According to r2SCAN, a neutral Ge-on-Ir antisite (4-fold site) in La2AgIr3Ge4 [C222] (30-atom cell, from the pure elements) has a formation energy of 0.21 eV.

At the PET-OMAD-S (machine-learned potential) level, a neutral vacant zinc site in rhombohedral ZnPdIr2Sc4 [R-3m, No. 166] (vs. pure elements, 32 atoms/cell) shows a formation energy of 0.69 eV.